DFT results

| compound | symmetry | theory | remark | result |
|---|---|---|---|---|
| Fe1 Mg2 Na3 O6 | C2/m | r2SCAN + SOC | - | orbital moments (spins along [0.52 0 1], Fe) 0.005 μB; orbital moments (spins along b, Fe) 0.007 μB |
| BiI3/InSe vdW heterojunction | - | HSE06 with a spin-orbit shift | - | computed lower sheet's gap 2.388 eV; computed upper sheet's gap 2.035 eV |
| Hf1 S3 | P2_1/m | HSE06 + SOC | - | undoped Seebeck coefficient with scattering by density of states (900 K) -906 μV/K |
| Cmcm ScGe2(021) on Cc BiScO3(010) | - | r2SCAN+rVV10 with HSE06 band edges | this method failed a lab check: a barrier's change between two metals on one substrate | electron barrier 0.50 eV; hole barrier 3.02 eV |